Computed values

Calculations on the band of the Hf-Cl stretch of Cl bonded to Hf (2 modes per cell) at the reacting site after the step O-H* + HfCl4 → O-HfCl3* + HCl on α-cristobalite SiO$_2$(101) with OSi(CH3)3 and OH surface densities of 2.4 and 2.4 nm⁻², respectively (1.6 nm² surface cell) with r2SCAN+rVV10 (remark: such values missed their lab check in r2SCAN+rVV10; one of several forms of this termination; the product may have lower forms; less sure, as it couples to atoms that were held) yield a lower end of the band's harmonic frequency range of 370 cm⁻¹ and an ω$_{harm}$ (highest mode of the band) of 393 cm⁻¹.